First-principles data

[LAK ΔSCF on r²SCAN geometries] amorphous mixed oxide of indium, gallium and zinc in the atomic proportions 4:1:1, In atom (with a share of the trapped electrons; neighbours O at 2.10, 2.13, 2.30 and 2.34 Å; nearest metal In at 3.08 Å; 1.76 Å from the defect) at an O vacancy (charge 0; the missing O was bonded to 4 In; nearest metals In at 1.8 Å, In at 2.0 Å, In at 2.4 Å, In at 2.7 Å and In at 3.6 Å) (remark: not checked against measurements; a learned potential made the glass; it may ionize in a larger cell): In 3d core-level binding energy shift relative to the In average in the defect-free film = -0.56 eV
[HSE] 4H-SiC, Sc–F defect pair (Sc(Si)–F(i)), 4H polytype, charge -1, spin 1/2, on the quasi-cubic site of Si, about C1 symmetry, nucleus: Si with 4 C at 1.81 to 1.88 Å, 1.81 Å from the atom with the most spin (remark: this charge is never the stable one): Voronoi spin population of the atom = 0.008 electrons, net s-electron spin within the atom's projector augmented-wave sphere = -0.003 electrons, p contribution to the site's PAW-sphere spin magnetisation = -0.003 electrons, d-projected spin magnetization within the atom's PAW sphere = 0.012 electrons
[B2GP-PLYP-D3(BJ)//ωB97X-D3(BJ)] loss of Cl⁻ from AsCl2(NiPr2) on gas-phase electron attachment to leave neutral AsCl(NiPr2) (remark: not checked against measurements): thermodynamic energy threshold E_thr at 0 K = -0.22 eV
[r²SCAN] Tl-doped 4H-SiC (P6₃mc, 1.3×10²¹ cm⁻³, 2.78% of C sites substituted), periodically repeated neutral dopants, h site coordinated by 4 Si, r2SCAN lattice constants of the pristine host, site symmetry 3m, no SOC (remark: not checked against measurements; another form is close in energy, and other methods may prefer it): hole–dopant scattering potential (rms matrix element × cell volume) for states 0.79 Å⁻¹ apart and 0.27 eV from the band edge = 81 eV Å³
[rev-vdW-DF2] H in a subsurface interstice of ferromagnetic Co(0001), hydrogen overlayer of 14.7 atoms/nm² (7 per cell), most loosely bound atom at its most stable interstitial site within a depth of 2.15 Å, others left adsorbed: H z-coordinate relative to the top atoms of the clean slab (positive towards vacuum) = -0.88 angstrom, distance between H and the closest Co atom = 1.74 angstrom, distance d_H–H to the nearest neighbouring H of the overlayer = 2.40 angstrom, Bader effective charge of H = -0.24 e, net change in the slab magnetic moment = -2.3 μB
[ωB97M-V/SMD//B3LYP-D4] H3PO4-facilitated rupture of the Si–N linkage SiF2-NH by H2O in a cyclic SiF2NH(SiH2NH)3 cluster model of silicon nitride under aqueous conditions, associative pathway, 3 additional explicit waters, etchant concentration 1 mol/L (remark: this method missed its lab check; in ωB97M-V/SMD it lies below a neighboring minimum, so is no barrier from that side): Gibbs energy at 25 °C of transition state 5 (2 hydrogen transfers) with respect to the infinitely separated reactants = -18.7 kJ mol⁻¹, Gibbs energy of the sixth transition state relative to the separated reactants (3 H transfers, 25 °C) = 8.7 kJ/mol
[HSE] MgO (magnesium oxide), Li–Ti defect pair (Li(Mg)–Ti(Mg)), charge 0, spin 1/2, about Cs symmetry, nucleus: Li with 6 O at 2.08 to 2.24 Å, part of the defect, 3.0 Å from the atom with the most spin: ⁷Li principal hyperfine coupling constant of smallest magnitude = -1.12 MHz, intermediate-magnitude principal component of the ⁷Li HFC tensor = -1.23 MHz, ⁷Li A-tensor eigenvalue with the largest absolute value = 2.07 MHz
[r²SCAN+rVV10] CoF2(110) surface, reaction Co* + F* + CH4(g) → Co(CH3)* + HF(g) at a top Co atom (originally bonded to 5 F), cell area 1.25 nm² (remark: not checked against measurements): energy of reaction for ligand uptake = 2.26 eV